Calculated properties

## LaSmRh4Si4 [Cmmm]
PBEsol results
mean nearest-neighbour (NN) distance of lanthanum for a coordination number of 16: 3.206 angstrom